First-principles data

formula  space group  case  theory  remark  highest phonon wavenumber at q = 0 (without LO–TO splitting) [1/cm]
AuNaRb2H6  I4/mmm  -  PET-MAD-S 1.6 (machine-learned potential)  without LO-TO splitting  2189
Be2ZnSSe2  Cmc21  -  PET-MAD-S 1.6 (machine-learned potential)  without LO-TO splitting  549
ScTi2N  R-3m  -  HSE06  without LO-TO splitting  554
Ga5IrU  P4/mmm  +1% strain applied along the [100] axis  PBEsol  without LO-TO splitting  249
AlB6Sb7  R3  -  PET-OMat-S (machine-learned potential)  without LO-TO splitting  572
CrW3C2N2  P3m1  -  MACE-MPA-0 (machine-learned potential)  without LO-TO splitting  646
Ti2CoMg  F-43m  -  PET-OMat-S (machine-learned potential)  without LO-TO splitting  328
Pd4La2Si4ON  P4/mmm  -  MACE-MPA-0 (machine-learned potential)  without LO-TO splitting  851